DFT results

* bare cubic TaN(100), distorted, tetrakis(dimethylamido)hafnium adsorbed on a full inhibitor layer of bis(dimethylamino)dimethylsilane (bound by SiMe2(NMe2)2 → SiC4H12N* + C2H6N*; 1.3 per nm²), less one molecule per cell,, 1.54 nm² cell: r2SCAN+rVV10 (remark: the ideal slab's distortion is peculiar to this cell) shortest adsorbate–surface N–Ta distance (N of the adsorbate, Ta of the surface) 2.31 Å, shortest adsorbate–surface Hf–N distance (Hf of the adsorbate, N of the surface) 2.04 Å, Δz of the precursor's Hf from the undisturbed layer's top heavy atom, positive above it -0.9 Å, net QTAIM (Bader) charge of the adsorbed species -0.25 e